r2SCAN+U gives barium nickel oxide (BaNiO2) (P3_121, #152) a formation energy of -1.98 eV per atom.

r2SCAN gives a (121)-oriented surface of ordered Hg0.5Zn0.5SiAs2 (I-4, #82) (remark: may be polar) a surface energy of 0.69 J/m².

r2SCAN predicts that BiScO3 (bismuth scandate) (R3c, #161) has a shear modulus of 42 GPa and a Young's modulus of 109 GPa.

r2SCAN predicts that In2GaAlO6 (Cm) has a density of 5.81 g/cm³, an energy above competing phases of 23 meV/atom and a cohesive energy of 5.08 eV/atom.

r2SCAN predicts that a (010)-oriented surface of magnesium zinc oxide (MgZn2O3) (P2_1/c, #14) has a surface energy of 0.88 J/m².

r2SCAN predicts that bismuth copper oxide (Bi3Cu3O11) (Pn-3, #201) has a volume of 10.9 Å³ per atom.

r2SCAN predicts that tantalum tungsten nickel nitride (Ta3WNi2N) (P4mm, #99) has a density of 14.93 g/cm³, an energy above competing phases of 242 meV/atom, a cohesive energy of 6.94 eV/atom and a states at Fermi level of 0.59 per eV per atom.

RPBE predicts that the (0001) surface of Sn5Sb6 (R-3m) has an adsorption energy of CO by RPBE of -0.01 eV, an adsorption energy of COOH by RPBE of -0.13 eV and an adsorption energy of CO less that of COOH by RPBE of 0.12 eV.

r2SCAN gives NiPt (I41/amd) a magnetic moment of 0.64 μB per atom. Experimentally, NiPt (disordered, Fm-3m) has a saturation moment per atom of 0.25 μB (disordered, vibrating sample magnetometer).

PBEsol gives a (201)-oriented surface of strontium iridium silicide (SrIrSi4) (Pmma, #51) a work function of 3.21 eV.

r2SCAN gives nickel zinc germanide (Ni2ZnGe3) (R-3m, #166) a volume of 14.8 Å³ per atom.

r2SCAN+rVV10 predicts that Ag5Cs12CuGeS19Ta5Te5 (P1, #1) has a shear modulus of 6 GPa and a Young's modulus of 16 GPa.

the study of adsorption in BEEF-vdW (on RPBE's structures) gives the (210) surface of BaPtSb (P213) (slab: large) a spread of the adsorption energy of H over BEEF-vdW's ensemble of 0.08 eV, a spread of the adsorption energy of CO over BEEF-vdW's ensemble of 0.24 eV and a spread of the adsorption energy of H less that of CO over BEEF-vdW's ensemble of 0.21 eV.

r2SCAN gives the Co-Pd compound CoPd2 (Immm, #71) a volume of 13.9 Å³ per atom.

r2SCAN+rVV10 gives BiTcO5 (P-1) a bulk modulus of 31 GPa.

r2SCAN predicts that a (10-14)-oriented surface of potassium neodymium telluride (KNdTe2) (R-3m, #166) (remark: 4f levels left out) has an ionization energy of 4.80 eV.